Calculated properties

rev-vdW-DF2 run on formation of surface-bound ethylcyclopentadienyl and SiH3 from adsorbed cyclo[C(CH2CH3)(SiH3)CHCHCHCH] on the Si termination of NiSi2(111) finished: C–Si distance in the transition state, breaking bond = 2.09 Å, absolute value of the transition-state imaginary frequency, frozen slab = 119 cm^-1, net QTAIM charge on the adsorbate in the transition state = -0.11 e, ΔZPE‡ (forward) = -0.04 eV
rev-vdW-DF2 run on the reaction SiHCH3* → CH3* + SiH* on Si-terminated hexagonal MoSi2(10-11) finished: C–Si distance in the transition state, breaking bond = 2.20 Å, absolute value of the transition-state imaginary frequency, frozen slab = 220 cm^-1, net QTAIM charge on the adsorbate in the transition state = -0.22 e, ΔZPE‡ (forward) = 0.00 eV
rev-vdW-DF2 run on the reaction SiH2CH3* → CH3* + SiH2* on Si-terminated TiSi(210) (axes b < c < a) finished: C–Si distance in the transition state, breaking bond = 2.84 Å, absolute value of the transition-state imaginary frequency, frozen slab = 118 cm^-1, net QTAIM charge on the adsorbate in the transition state = -0.74 e, ΔZPE‡ (forward) = -0.09 eV
rev-vdW-DF2 run on dissociation step *SiH3CH3 → *CH3 + *SiH3 on the (110) facet of Mo (remark: it probably has a faster way to split) finished: C–Si distance in the transition state, breaking bond = 2.45 Å, absolute value of the transition-state imaginary frequency, frozen slab = 291 cm^-1, net QTAIM charge on the adsorbate in the transition state = -0.79 e, ΔZPE‡ (forward) = -0.06 eV
rev-vdW-DF2 run on the reaction SiH2CH2CHCH2* → CH2CHCH2* + SiH2* on Si-terminated IrSi(011) (axes b < a < c) finished: C–Si distance in the transition state, breaking bond = 2.24 Å, absolute value of the transition-state imaginary frequency, frozen slab = 130 cm^-1, net QTAIM charge on the adsorbate in the transition state = 0.22 e, ΔZPE‡ (forward) = -0.01 eV
rev-vdW-DF2 run on formation of surface-bound ethylcyclopentadienyl and SiI2 from adsorbed cyclo[C(CH2CH3)(SiI2)CHCHCHCH] on the Si termination of CoSi2(111) finished: C–Si distance in the transition state, breaking bond = 2.77 Å, absolute value of the transition-state imaginary frequency, frozen slab = 100 cm^-1, net QTAIM charge on the adsorbate in the transition state = -1.18 e, ΔZPE‡ (forward) = -0.04 eV
rev-vdW-DF2 run on bond scission in SiHCH3* to give CH3* and SiH* on ZrSi2(021) with Si termination (axis convention c < a < b) finished: C–Si distance in the transition state, breaking bond = 2.23 Å, absolute value of the transition-state imaginary frequency, frozen slab = 228 cm^-1, net QTAIM charge on the adsorbate in the transition state = -0.43 e, ΔZPE‡ (forward) = -0.04 eV
rev-vdW-DF2 run on SiF2CH3* → CH3* + SiF2* on the Si-terminated C49-TiSi2(021) surface (a < c < b) finished: C–Si distance in the transition state, breaking bond = 2.13 Å, absolute value of the transition-state imaginary frequency, frozen slab = 213 cm^-1, net QTAIM charge on the adsorbate in the transition state = -0.49 e, ΔZPE‡ (forward) = -0.04 eV